Simulation summary

formula  space group  case  method  remark  surface energy [J m⁻²]
CdAg₃Mg₂La₃  Amm2, no. 38  (1 3 1) surface plane  r²SCAN  -  0.86
Ru₃ThC  Pm3̄m, no. 221  (2 2 1) surface plane  r²SCAN  -  2.31
SnP  I4mm  (110) surface  r²SCAN  -  0.50
AlNb₁₂SiSb₂  Fm3̄, no. 202  (2 1 0) surface plane  GGA-PBEsol  -  2.19
Zr₂Ho₂O₇ pyrochlore  -  (3 3 1) surface plane  r²SCAN  -  1.16
AlNb₁₂Ge₂Sb  Fm3̄, no. 202  (1 1 1) surface plane, alternative slab cut  GGA-PBEsol  -  2.02
layered perovskite Ti₄La₄BaO₁₅  -  (011̄7) surface plane  r²SCAN  -  1.17
LaAuCd  P-62m  (11-21) surface, another cut  r²SCAN  -  0.96
Nb6SnBi  Pm-3  (210) surface  GGA-PBEsol  -  2.10
Nb₆GeSb  Pm3̄, no. 200  (1 1 0) surface plane  r²SCAN  -  2.02
Sn₄P₃S  Pm3̄m, no. 221  (1 0 0) surface plane  GGA-PBEsol  -  0.44
PrPd2Si2  I4/mmm  (104) surface  r²SCAN  -  1.40
NiScSi₂  Cmcm, no. 63  (1 1 1) surface plane, spin polarization neglected  r²SCAN  -  1.59
Ti₃La₄O₁₂  R3̄, no. 148  (101̄7) surface plane  r²SCAN  -  1.10
Pd₂OCl₂  I4₁/amd, no. 141  (1 1 0) surface plane, alternative slab cut  r²SCAN  may be polar  0.96
B8 BeTe  -  (101̄0) surface plane  r²SCAN  perhaps lowered by a distortion  0.12